Simulation summary

formula, case, functional, remark, result
amorphous Al2O3 with 7.2 OH per nm², "RuO4 adsorbed, 1.11 nm² cell", transition-state theory on rev-vdW-DF2//r²SCAN+rVV10, not checked against measurements; includes a surface proton's move; one patch of a glass that a learned potential made; the slab has a lower form, Arrhenius activation energy of molecular desorption at 250 °C 0.57 eV; log10 of the molecular desorption rate constant in s⁻¹ at 150 °C 9.1; log10 of the molecular desorption rate constant in s⁻¹ at 250 °C 10.4; log10 of the molecular desorption rate constant in s⁻¹ at 350 °C 11.3; log10 of the molecular desorption rate constant in s⁻¹ at 450 °C 11.9
a-SiO₂ slab with 4.1 surface OH per nm², "chlorotrimethylsilane adsorbed, surface cell area 1.45 nm²", transition-state theory on rev-vdW-DF2//r²SCAN+rVV10, not checked against measurements; one patch of a glass that a learned potential made; the slab has a lower form, Arrhenius activation energy of molecular desorption at 250 °C 0.71 eV; log10 of the molecular desorption rate constant in s⁻¹ at 150 °C 7.8; log10 of the molecular desorption rate constant in s⁻¹ at 250 °C 9.4; log10 of the molecular desorption rate constant in s⁻¹ at 350 °C 10.5; log10 of the molecular desorption rate constant in s⁻¹ at 450 °C 11.2
a-Si₃N₄ slab terminated by NH₂ (4.3 nm⁻²) and NH (4.3 nm⁻²), "(1-ethyl-1,4-cyclohexadiene)(ethylbenzene)ruthenium adsorbed on a full inhibitor layer of butanal (bound by butanal → C4H8O*; 0.9 per nm²), surface cell area 1.16 nm²", transition-state theory on HSE06-D3(BJ)//r²SCAN+rVV10, not checked against measurements; one patch of a glass that a learned potential made; the slab has a lower form; with estimated vibrations, Arrhenius activation energy of molecular desorption at 250 °C 1.06 eV; log10 of the molecular desorption rate constant in s⁻¹ at 150 °C 6.4; log10 of the molecular desorption rate constant in s⁻¹ at 250 °C 8.9; log10 of the molecular desorption rate constant in s⁻¹ at 350 °C 10.5
bare tungsten(110), "bis(cyclopentadienyl)dihydridomolybdenum adsorbed on a full inhibitor layer of acetylacetone (enol) (bound by Hacac → C5H7O2* + ½ H2; 2.7 per nm²), less one molecule per cell,, surface cell area 1.48 nm²", transition-state theory on optB88-vdW//r²SCAN+rVV10, not checked against measurements; with estimated vibrations, Arrhenius activation energy of molecular desorption at 250 °C 2.03 eV; log10 of the molecular desorption rate constant in s⁻¹ at 150 °C -6.3; log10 of the molecular desorption rate constant in s⁻¹ at 250 °C -1.6; log10 of the molecular desorption rate constant in s⁻¹ at 350 °C 1.5
bare ruthenium(0001), "TiCl4 adsorbed on a full inhibitor layer of (dimethylamino)trimethylsilane (bound by SiMe3(NMe2) → SiC5H14N* + ½ H2; 1.9 per nm²), less one molecule per cell,, surface cell area 1.57 nm²", transition-state theory on r²SCAN+rVV10, not checked against measurements; with estimated vibrations, Arrhenius activation energy of molecular desorption at 250 °C 3.64 eV; log10(A_des / s⁻¹) for molecular desorption at 250 °C 17.5; log10 of the molecular desorption rate constant in s⁻¹ at 150 °C -25.8; log10 of the molecular desorption rate constant in s⁻¹ at 250 °C -17.5; log10 of the molecular desorption rate constant in s⁻¹ at 350 °C -11.9
a-HfO₂ slab with 6.7 surface OH per nm², "H2O adsorbed on a full inhibitor layer of butylamine (bound by BuNH2 + OH* → C4H10N* + H2O; 4.2 per nm²), surface cell area 1.19 nm²", transition-state theory on ωB97M-V//r²SCAN+rVV10, r2SCAN+rVV10 missed its lab check on layers' densities and losses; one patch of a glass that a learned potential made, Arrhenius activation energy of molecular desorption at 250 °C 0.68 eV; log10 of the molecular desorption rate constant in s⁻¹ at 150 °C 8.8; log10 of the molecular desorption rate constant in s⁻¹ at 250 °C 10.4; log10 of the molecular desorption rate constant in s⁻¹ at 350 °C 11.4; log10 of the molecular desorption rate constant in s⁻¹ at 450 °C 12.2